Computed values

V₃Si in No. 131, under +1.5% of biaxial strain in the (001) plane | DFT-PBE (remark: doubtful) | density of states within about 0.4 eV of the Fermi level 1.176 states/eV per atom
δ′-NbN in No. 194 | DFT (r2SCAN) | density of states within about 0.2 eV of the Fermi level 0.180 states/eV per atom | mean Fermi velocity 4.548 10⁵ m/s
MoVS3Se in P3m1, neutral S vacancy (site 3 of 3), 24-atom cell | DFT (LDA) | density of states within about 0.4 eV of the Fermi level 0.464 states/eV per atom | spin polarisation near the Fermi level -6.89 % | net spin moment of the cell 1.155 μB | largest spin moment on one atom 0.330 μB
TiWN in P3m1, (11-20) surface, 7.5 Å film | DFT-PBEsol | work function 3.7 eV